Computed values

Co_ad on free-standing ML 2H-MoTe$_2$
functional: HSE06
remark: the same atoms are lower as another defect; the spin is unsure; may be a broken-symmetry spin state; such sites, shapes and spins missed their lab check
total spin moment, charge state 0: 3 Bohr magnetons
total spin moment, charge state -1: 4 Bohr magnetons

in-layer Se_int in 2H-WSe$_2$ (free-standing monolayer, ε$_{xx}$ = ε$_{yy}$ = −2%)
functional: HSE06
remark: the same atoms are lower as another defect; may be a broken-symmetry spin state; such sites, shapes and spins missed their lab check
total spin moment, charge state 0: 0.0 Bohr magnetons

Ag_ad on free-standing ML 2H-MoSe$_2$
functional: HSE06
remark: such sites, shapes and spins missed their lab check
total spin moment, charge state +1: 0.0 Bohr magnetons
nearest-neighbor distance of the Ag atom (to Se) in the +1 charge state: 2.77 Å
vertical distance of Ag above the outermost atomic plane, charge +1: 2.01 Å
net atomic charge of Ag from Bader analysis, charge state +1: 0.54 e
total spin moment, charge state 0: 1 Bohr magnetons
nearest-neighbor distance of the Ag atom (to Se) in the 0 charge state: 2.91 Å

extra O atom at an interstitial site near the amorphous SiO$_2$/amorphous InGaZnO$_4$ interface, 3.2 Å into the amorphous InGaZnO4 from interface 2, bonded to 2 In + 1 O at charge +1, bonded to 3 In + 1 Zn at charge -2
functional: HSE06
remark: one site in one model
net spin magnetic moment in charge state -1: 1 Bohr magnetons
nearest-neighbour distance of the O atom (O–In), q = -1: 2.114 Å
IAO charge of the O atom, charge state -1: -0.71 e
Hirshfeld spin population of the most spin-polarized atom, O, charge state -1: 0.52 Bohr magnetons

near-interfacial C_i defect in the SiO$_2$-on-4H-SiC(1$\bar{1}$00) structure, 0.1 Å into the amorphous SiO2 from interface 1, bonded to 1 C + 1 O + 1 Si at charge +2, bonded to 1 C + 3 Si at charge -2
functional: HSE06
remark: one site in one model
net spin magnetic moment in charge state -2: 0.00 Bohr magnetons
closest-neighbor bond length of the C atom, to another C, charge state -2: 1.532 Å
IAO charge of the C atom, charge state -2: -0.97 e

Si/h-BN (one atom on a free-standing monolayer with a single N vacancy), the relaxed defect's two sides differ, and one is called the upper, where it lands from above
functional: HSE06-D3(BJ) on r2SCAN+rVV10 geometries
total magnetic moment μ$_{tot}$ (spin contribution): 1 Bohr magnetons
calculated Γ-point energy gap E$_g$ in a supercell with 71 sheet atoms: 2.27 eV

isolated Mo atom dissolved interstitially in an amorphous Si-rich SiN:H dielectric (H atomic fraction 13%), charge 0, mean over cells
functional: r²SCAN
remark: the glass is a bond-switching model
total magnetization at the starting point of the migration path: 1 Bohr magnetons
NN distance of Mo (initial state, IS, of the migration path): 1.79 Å
elastic strain energy of the glass network at the start of migration: 3.80 eV

V_O plus 2 N replacing 2 neighboring O, near the a-Al$_2$O$_3$/a-InGaZnO$_4$ heterointerface, 0.7 Å into the amorphous InGaZnO4 from interface 2
functional: HSE06
remark: one site in one model
net spin magnetic moment in charge state +3: 1 Bohr magnetons
Hirshfeld spin population of the most spin-polarized atom, N, charge state +3: 0.43 Bohr magnetons